Simulation summary

At the r²SCAN with spin–orbit coupling level, TlPHSe3 (space group C2/m, No. 12) shows a SOC-corrected r2SCAN band gap of 1.21 eV.
At the r²SCAN with spin–orbit coupling level, Cs2ZnPH (space group P21/m, No. 11) shows a SOC-corrected r2SCAN band gap of 1.79 eV.
According to r²SCAN with spin–orbit coupling, KLiSnS2 (space group C2/m, No. 12) has a SOC-corrected r2SCAN band gap of 2.05 eV.
According to r²SCAN with spin–orbit coupling, K2ThBr6 (space group P21/c, No. 14) has a SOC-corrected r2SCAN band gap of 4.43 eV.
According to r²SCAN with spin–orbit coupling, AsP3 (space group Cm, No. 8) has a SOC-corrected r2SCAN band gap of 0.16 eV.
At the r²SCAN with spin–orbit coupling level, RbKNaAs (space group P-3m1, No. 164) shows a SOC-corrected r2SCAN band gap of 0.53 eV.
According to r²SCAN with spin–orbit coupling, Tl2HfSe3 (space group P21/m) has a SOC-corrected r2SCAN band gap of 0.66 eV.
At the r²SCAN with spin–orbit coupling level, NaHSO4·H2O (space group Cc, No. 9) shows a SOC-corrected r2SCAN band gap of 6.25 eV.
According to r²SCAN with spin–orbit coupling, Sr3AsP2 (space group P-62m, No. 189) has a SOC-corrected r2SCAN band gap of 0.66 eV.
At the r²SCAN with spin–orbit coupling level, LiCaBiF6 (space group P-31c, No. 163) shows a SOC-corrected r2SCAN band gap of 4.67 eV.
At the r²SCAN with spin–orbit coupling level, Na2LiTaSe4 (space group P-42m) shows a SOC-corrected r2SCAN band gap of 2.90 eV.
According to r²SCAN with spin–orbit coupling, K2SnF6 (space group P42/mnm) has a SOC-corrected r2SCAN band gap of 6.43 eV.